First-principles data

clean amorphous Al2O3, tricarbonyl(trimethylenemethane)ruthenium adsorbed on a full inhibitor layer of aniline (bound by aniline → C6H6N* + H*; 2.7 per nm²), slab cell with a surface area of 1.11 nm² by transition-state theory on rev-vdW-DF2//r2SCAN+rVV10 (remark: not checked against measurements; one patch of a glass that a learned potential made; with estimated vibrations) → activation energy of non-dissociative desorption at 250 °C (Arrhenius) 0.76 eV, log10 of the molecular desorption rate constant in s⁻¹ at 150 °C 8.5, log10 of the molecular desorption rate constant in s⁻¹ at 250 °C 10.3, log10 of the molecular desorption rate constant in s⁻¹ at 350 °C 11.4
pristine W(110), reaction Mo(C6H6)2 → C12H11Mo* + H* (by C-H scission) at a full inhibitor layer of butanethiol (bound by BuSH → C4H9S* + ½ H2; 6.1 per nm²), in-plane cell area 1.48 nm², pressure of the gas 10 Pa by transition-state theory on optB88-vdW//r2SCAN+rVV10 (remark: not checked against measurements; a structure isn't fully relaxed; from a constrained structure, not a true saddle; the inhibitors move aside, over an unknown barrier; with estimated vibrations) → log10 of the probability of reaction per gas-surface collision at 250 °C -62.4
amorphous MoO3 with 4.1 OH per nm² (a model of molybdenum's native oxide), carrying the product of O-H* + Ru(dmpd)2 → O-Ru(dmpd)* + Hdmpd, H2 adsorbed, slab cell with a surface area of 1.46 nm² by r2SCAN+rVV10 (remark: not checked against measurements; one patch of a glass that a learned potential made; the precursor's own reaction is doubtful) → molecular E_ads, negative for exothermic adsorption -0.14 eV
bare TiN(100), reaction AlH3(NMe3) → AlH2(NMe3)* + H* (AlH3(NMe3) = trihydrido(trimethylamine)aluminium), 1.16 nm² cell, gas at 10 Pa by transition-state theory on r2SCAN+rVV10 (remark: this method missed its lab check on sticking probabilities; its electronic state is in doubt; the product can fall back, so it assumes a further step that takes 1 s; with estimated vibrations) → log10 of the site-normalized net reaction rate in s⁻¹ at 150 °C, with competing channels neglected -10.8, log10 of the site-normalized net reaction rate in s⁻¹ at 250 °C, with competing channels neglected -8.8, log10 of the site-normalized net reaction rate in s⁻¹ at 350 °C, with competing channels neglected -7.5, log10 of the site-normalized net reaction rate in s⁻¹ at 450 °C, with competing channels neglected -6.6